Formula & Symmetry & Case & Functional & Remark & Result \\
\hline
Cu_4 on the α-cristobalite SiO2(101) surface, surface F concentration 4.9 nm⁻² & - & most favorable stacked or standing-up configuration & r²SCAN+rVV10 & - & minimum intra-cluster Cu-Cu bond length 2.22 Å; distance to the nearest surface O atom 2.07 Å; Bader net charge on the supported cluster (positive = electron-deficient) 0.10 e; net spin magnetisation of the cluster by Hirshfeld partitioning 0.0 μB; adhesion energy relative to the free cluster frozen in its supported geometry (positive = bound) 0.88 eV \\
indium gallium zinc oxide & P2/m, #10 & O–H complex (O_i–H_i), ordered cation arrangement, net magnetization 1 μB (q = +2), 0 μB (q = +1), local-minimum rather than ground-state structure for q = +1 & r2SCAN & the pair isn't bound at some charges; one charge would lose its carrier to a band; from an extrapolated curve; such values missed their lab check & energy released on relaxing charge state +2 from the equilibrium geometry of charge state +1 to its own 0.96 eV \\